Computed values

Q: What does PBEsol give for Ti3Ru4Cu (Pmmm) (on the lattice of Ti3Ru4Al)?
A: The density of states within about 0.2 eV of the Fermi energy is 0.711 states/eV per atom.

Q: What does PBEsol give for MgHgS2 (magnesium mercury sulfide) (R-3m) (at 4 GPa)?
A: The lowest zone-center optical phonon frequency (negative if imaginary) is 76.40 1/cm.

Task: estimate the r2SCAN result for AuBSe2 (I-42d).
Answer: E_f 0.04 eV/atom

Q: What does HSE06 give for BaBiSbO6 (P312) (remark: doubtful: it includes the strain energy of another functional's geometry)?
A: The alloy formation enthalpy from the P-31m parent compounds BaSb2O6 and BaBi2O6 is 3.612 meV per atom.

Q: What does rev-vdW-DF2 give for RbCsAu4P2 (rubidium cesium gold phosphide) (I-4m2)?
A: The calculated VBM–CBM gap is 1.10 eV.

Q: What does PBEsol give for intermetallic MgPtIn (F-43m)?
A: The E_f is -0.57 eV/atom.

Q: What does r2SCAN give for Rb2AuF5 (rubidium gold fluoride) (P4/mmm) (remark: doubtful)?
A: The hole effective mass m_h* harmonically averaged over directions is 1.096 m_0.

Q: What does PBEsol+DMFT give for intermetallic HfPd2Al (P4/mmm)?
A: The maximum long-time d-shell magnetic moment in the paramagnetic phase is 0.016 Bohr magnetons, the largest equal-time local magnetic moment of any d shell is 0.738 Bohr magnetons and the mass enhancement m*/m is 1.008.

Q: What does r2SCAN+D3(BJ) give for GeSSe (P3m1) (on the lattice of HfSSe) (remark: without LO-TO splitting)?
A: The highest Γ-point phonon frequency is 348 1/cm.

Task: estimate the PBEsol+DMFT result for NaLiCoSnO4 (P2/m).
Answer: maximum long-time d-shell magnetic moment in the paramagnetic phase 2.876 Bohr magnetons and largest equal-time local magnetic moment of any d shell 2.899 Bohr magnetons

Task: estimate the r2SCAN result for Pb4Hg3S6Se (R3m) (at 1 GPa).
Answer: crystallographic density D_x 6.563 g/cm³, average nearest-neighbour interatomic distance 2.662 Å and ⟨d⟩ from the Pb site to its 4 NNs 2.848 Å

Task: estimate the PBEsol result for AgCuZnSnSe4 (I-4) (remark: without LO-TO splitting).
Answer: highest Γ-point phonon frequency 216 1/cm